| Formula | Case | Functional | Remark | Electric quadrupole coupling constant C_Q of the O-17 nucleus [MHz] |
|---|---|---|---|---|
| low-density amorphous InGaZnO4 (4.75 g/cm³) | O atom (bonded to 2 Ga and 1 Zn; 2.77 Å from the defect) at an O vacancy holding one H (charge -1; as H on metal; the missing O was bonded to 1 Ga and 3 Zn; nearest metals Ga at 1.7 Å, Zn at 1.8 Å, Zn at 2.1 Å, Ga at 3.7 Å and In at 3.7 Å) | HSE06 on r²SCAN geometries | such values missed their lab check; a learned potential made the glass; it may ionize in a larger cell; metals trap two of the electrons, and in HSE06 such forms are almost never as stable as charge +1 | -5.10 |